Calculated properties

Crystal  Case  Theory  Remark  Result
gaseous [MgF2]2  name: magnesium difluoride dimer  PBE0-D3(BJ)//ωB97X-D3(BJ)  not checked against measurements  adiabatic ionization energy (AIE) 11.81 eV; vertical electron affinity (VEA) 0.68 eV; EA_ad (rearranged anion structure) 1.45 eV; vertical photodetachment energy of the anion in its rearranged form 2.48 eV
gaseous Fe(CO)3(NMe3)  name: tricarbonyl(trimethylamine)iron  r2SCAN-D4//ωB97X-D3(BJ)  not checked against measurements; a ground state's spin is unsure  adiabatic ionization energy (AIE) 6.94 eV
gaseous SiCl(C2H4)  name: chloro(ethylene)silicon  ωB97M-V//ωB97X-D3(BJ)  not checked against measurements  adiabatic ionization energy (rearranged cation) 7.08 eV
gaseous Ta(NH2)  name: amidotantalum  CCSD(T)//ωB97X-D3(BJ)  not checked against measurements; a ground state's spin is unsure  adiabatic ionization energy (AIE) 7.00 eV
gaseous NiBr  name: nickel monobromide  PBE0-D3(BJ)//ωB97X-D3(BJ)  not checked against measurements; a ground state's spin is unsure  adiabatic ionization energy (AIE) 8.83 eV
gaseous hfac  name: the neutral radical of the hexafluoroacetylacetonato ligand  ωB97M-V//ωB97X-D3(BJ)  not checked against measurements; the ion is at best metastable  adiabatic ionization energy (rearranged cation) 9.98 eV
gaseous AsEt2  name: diethylarsenic  PBE0-D3(BJ)//ωB97X-D3(BJ)  -  adiabatic ionization energy (AIE) 7.37 eV
gaseous RhOCl2  name: dichlorooxorhodium  B2GP-PLYP-D3(BJ)//ωB97X-D3(BJ)  not checked against measurements; a ground state's spin is unsure  adiabatic ionization energy (AIE) 10.49 eV